With r2SCAN ΔSCF on r2SCAN+rVV10 geometries, we obtain for a surface Hf atom (bonded to 6 O and H; 1.9 Å below the adsorbate-free surface's top heavy atom) beside intact adsorbed B2H6 on HfO2(-111) (monoclinic, hydroxylated, 2.3 terminal OH nm⁻² + 2.3 bridging OH nm⁻²) (surface coverage 0.76 nm⁻²) (remark: its lab check passed, but had no case like this; at best metastable, as a reacted form is lower; less sure for a transition metal in a compound) a Hf 4f7/2 CLS relative to the substrate component of 0.18 eV, an initial-state term of ΔE_B(Hf 4f7/2) relative to the substrate line of 0.13 eV and a final-state contribution to the Hf 4f7/2 core-level shift relative to the substrate peak of 0.05 eV.